{"formula": "MoO(NH3)(OH)* dissociation to MoO(NH2)(OH)* and H* on the Mo/N termination of β-Mo2N(001)", "xc": "rev-vdW-DF2", "remark": "this method puts whole depositions too far uphill", "ΔrE for separately adsorbed species [eV]": -0.36}
{"formula": "bond cleavage in adsorbed SiH2Cl yielding SiHCl* + H* on the Mo/Si termination of tetragonal MoSi2(110)", "xc": "rev-vdW-DF2", "remark": "not checked against measurements", "ΔrE for separately adsorbed species [eV]": -0.11}